1. cleavage of oxygen from surface-bound CH$_{3}$CH(O)CHN(CH$_{2}$)CH$_{2}$, with CH$_{3}$CHCHN(CH$_{2}$)CH$_{2}$ and O both staying adsorbed, on NiSi$_{2}$(111) terminated by silicon: harmonic transition-state theory on RPBE//rev-vdW-DF2 log10(k$_{1}$/s⁻¹), forward step, T = 200 °C 1.3, log10(k$_{1}$/s⁻¹), forward step, T = 300 °C 3.5, log10(k$_{1}$/s⁻¹), forward step, T = 400 °C 5.0
2. reaction of adsorbed Cp with adsorbed atomic O to form adsorbed cyclo[CCHCHCHCH] and adsorbed OH on Ni(111): harmonic transition-state theory on RPBE//rev-vdW-DF2 log10 of the forward reaction rate per site in s⁻¹ at unit coverages and 200 °C -2.5, log10 of the forward reaction rate per site in s⁻¹ at unit coverages and 300 °C 0.2, log10 of the forward reaction rate per site in s⁻¹ at unit coverages and 400 °C 2.2, log₁₀(k_−1/s⁻¹), reverse step, per site with θ = 1 for each reacting adsorbate, T = 300 °C 7.8